Simulation summary

- monoclinic Hf<sub>4</sub>Ir<sub>3</sub>Pd in Pm, monoclinic: r2SCAN maximum ρλ over the transport axes 18.1 ×10⁻¹⁶ Ω m²
- orthorhombic CaPt<sub>2</sub>Au<sub>10</sub> in Fmmm, orthorhombic: r2SCAN PDOS(E<sub>F</sub>) of calcium 3d orbitals per eV per atom of Ca 0.11, PDOS(E<sub>F</sub>) of platinum 5d orbitals per eV per atom of Pt 0.36, PDOS(E<sub>F</sub>) of gold 5d orbitals per eV per atom of Au 0.079
- orthorhombic Er<sub>2</sub>UO<sub>6</sub> in Immm, orthorhombic: r2SCAN formation energy -3.8 eV/atom
- orthorhombic DyGaO<sub>3</sub> in Pnma, orthorhombic: r2SCAN Bader volume averaged over Dy sites 12.8 Å³, Bader volume averaged over Ga sites 6.8 Å³, Bader volume averaged over O sites 11.7 Å³
- brownmillerite-type La<sub>2</sub>Co<sub>2</sub>O<sub>5</sub>: r²SCAN+U shifted to the HSE06 gap refractive index n<sub>a</sub> at 589 nm 2.14, refractive index along the b axis at 589 nm 2.16, index of refraction along c at a wavelength of 589 nm 2.17
- ScInF4 in C2/c: r2SCAN K/G 1.23, longitudinal speed of sound 3.67 km s⁻¹, transverse wave speed c<sub>T</sub> 2.29 km s⁻¹, Debye-averaged speed of sound 2.52 km s⁻¹, Debye temperature 297 K, minimum phonon thermal conductivity 0.72 W/m·K
- orthorhombic NiZnGa<sub>2</sub> in Cmcm, orthorhombic: r2SCAN reflectivity (450 nm) 63 %, reflectivity (550 nm) 58 %, reflectivity (633 nm) 56 %, reflectivity (650 nm) 56 %
- tetragonal Cr<sub>3</sub>FeCo<sub>4</sub> in I4/mmm, tetragonal: r2SCAN density ρ 7.92 g cm⁻³